Mo(110)-(2×1)-O (0.5 ML, threefold hollow sites) after adsorption of 7.2 F atoms/nm², A = 1.12 nm² per surface cell / r²SCAN+rVV10 (remark: a rebuilt layer, which a real surface needn't reach; from a provisional projection) / mean ICOHP of the intact back bonds to Mo, O before the modification (surface Mo bonded to 1 F of the added atoms): -2.33 eV / mean ICOHP of the intact back bonds to Mo, O after the modification (surface Mo bonded to 1 F of the added atoms): -2.24 eV